Simulation summary

Compound, Case, Functional, Remark, Result
substitutional Ag at the Al site of the Σ5 (310)[001] symmetric tilt grain boundary in CsCl-type RuAl, "Al substitutional site, 3.2 Å off the boundary plane, 1 solute/0.84 nm²", r²SCAN, not checked against measurements, impurity segregation energy with respect to a substitutional lattice site in bulk RuAl (negative if bound) -0.22 eV
Ti substituting for Ru at the metastable form of the coincidence interface of RuAl(110) with O-terminated α-quartz SiO2(0001), "1 solute per 1.26 nm², 10:6 surface unit cell match, twist angle 0°, SiO2 strain 1.1% and -1%", RPBE, "not checked against measurements; an idealized interface, with no sites tried inside the SiO2; the partner has distorted; the clean interface may be only metastable; the host has moments that may be an artifact; the interface was relaxed in a higher electronic state", "lowest segregation energy, referenced to a substitutional site in bulk RuAl (negative values favour segregation) -3.43 eV"
Al_Ru substitutional defect at the coincidence-site interface of RuAl(110) and Ta-terminated WC-structured TaN(0001), "6:10 surface-cell coincidence at 24.7° rotation, TaN strained by 1.6% and -0.5%, one antisite atom per 1.51 nm²", GGA-PBEsol, "not checked against measurements; an idealized interface, with no sites tried inside the TaN", "lowest segregation energy, referenced to a substitutional site in bulk RuAl (negative values favour segregation) -0.02 eV"
Si substituting for Ru at the coincidence interface of RuAl(110) with Si-terminated 3C-SiC(111), "on the most open Ru position, 1 solute per 1.64 nm², 13:20 surface-cell ratio, 16.1° in-plane rotation, SiC under 0.8% and -1.3% strain", r²SCAN, "not checked against measurements; an idealized interface, with no sites tried inside the SiC; the host has moments that may be an artifact", impurity segregation energy with respect to a substitutional lattice site in bulk RuAl (negative if bound) 0.40 eV
P substituting for Al at the coincidence interface of RuAl(110) with Ti-terminated TiN(111), "one solute atom per 1.64 nm², matched at 13:21 surface cells, rotated by 11.3°, TiN strained by 1.7% and -1.2%", r²SCAN, "not checked against measurements; an idealized interface, with no sites tried inside the TiN", "lowest segregation energy, referenced to a substitutional site in bulk RuAl (negative values favour segregation) -0.71 eV"